DFT results

At the LDA (VWN) level, thallium indium disulfide-III (remark: doubtful: it includes the strain energy of another functional's geometry) shows an energy relative to the R-3m structure of -2.71 meV/atom.
According to WC, sodium azide (NaN3) [C2/m, no. 12] has an energy relative to the R-3m structure of 0.07 meV/atom.